{"compound": "TiCa3O5", "space_group": "P21/c, monoclinic", "system": "spin-paired calculation", "method": "r²SCAN", "computed electronic band gap [eV]": 3.24}
{"compound": "BeHgS2", "space_group": "I-42d, tetragonal", "method": "the Wannier-Mott model (on r2SCAN's masses and permittivity)", "remark": "by the Wannier-Mott model", "computed electron–hole binding energy counted in the optical gap E_opt [eV]": 0.05}
{"compound": "Ba5B3O9Cl", "space_group": "C2221, orthorhombic", "method": "r²SCAN", "magnetic moment [μB per atom]": 0.00}
{"compound": "BaLaMn2O5", "space_group": "P4/nmm", "method": "r2SCAN+U", "formation energy [eV per atom]": -2.82}